According to optB88-vdW, cubic KLaTiNbO6 in F-43m (at 2.5 GPa) has a DOS near EF (about ±0.2 eV) of 0.203 states/eV per atom.

According to LDA, tetragonal Nb4N3 in I4/mmm (on the lattice of Mo4N3) has a DOS near EF (about ±0.2 eV) of 0.351 states/eV per atom.

At the r2SCAN level, PdNiGeSi in P4mm (+1.6% biaxial strain in the (100) plane) shows a DOS near EF (about ±0.2 eV) of 0.282 states/eV per atom.

According to rSCAN, C15 HfNi2 has a DOS near EF (about ±0.2 eV) of 0.572 states/eV per atom.

At the WC level, cubic PdGe in P213 shows a DOS near EF (about ±0.2 eV) of 0.320 states/eV per atom.

At the WC level, cubic AlCu in Pm-3m (started as P4/mmm) shows a DOS near EF (about ±0.2 eV) of 0.312 states/eV per atom, an average electron speed at the Fermi level of 9.105 10⁵ m/s and a relative energy E_rel vs. the CsCl-type polymorph of 0.00 meV per atom.

According to r2SCAN, rhombohedral Ta2WN3 in R32 has a DOS near EF (about ±0.2 eV) of 0.357 states/eV per atom, a GH of 217.4 GPa, a Young's modulus (Voigt–Reuss–Hill average) of 546.0 GPa, a C11 of 662.3 GPa, a C12 of 209.2 GPa and a C13 of 206.5 GPa.

At the r2SCAN level, orthorhombic TaNbMo2P4 in Amm2 (+3% biaxial strain in the (001) plane, other dimensions held) shows a DOS near EF (about ±0.2 eV) of 0.504 states/eV per atom, an energy relative to the unstrained structure of 43.28 meV per atom and an average of the two in-plane principal stresses (tension taken as positive) of 14.28 GPa.